Crystal  Space group  Case  Method  Result
Sc4InAlN6  C2/m  -  DFT-PBE  Debye temperature Θ_D from the average sound velocity 744.5 K
Sc2B3N5  C2, No. 5  -  PET-MAD-S 1.6 (machine-learned potential)  G_Hill 112.5 GPa; Hill-averaged Young's modulus 285.5 GPa; polycrystalline Poisson's ratio ν (Hill average) 0.270; speed of sound (longitudinal, polycrystalline) 9.891 km/s; S-wave velocity of the polycrystalline material 5.556 km/s; Debye temperature Θ_D from the average sound velocity 892.6 K
As2Se3  C2/m, No. 12  ε_biax = +4.5% in the (100) plane, all other strains zero  PBE+D3(BJ)  nearest-neighbor distance averaged over all atoms 2.540 Å; minimum first-shell coordination distance d_min of Se 2.442 Å; largest Se–ligand distance in the first coordination shell 3.123 Å
ordered Ga0.8Al0.2Sb  Imm2, No. 44  -  PET-OMAD-S (machine-learned potential)  average volume per atom 28.6 Å³/atom